We ran rev-vdW-DF2 on the reaction Mo(CH2CHCH2)Cp(CO)2* → Mo(CH2CHCH2)Cp(CO)* + CO* on Mo(321) and found that its d(Mo–C) at the transition state for the bond being cleaved is 3.07 Å, its magnitude of the imaginary frequency at the transition state in the rigid-slab approximation is 139 1/cm, its transition-state net Bader charge of the adsorbate is -2.99 e and its zero-point energy correction to the forward activation energy is -0.02 eV.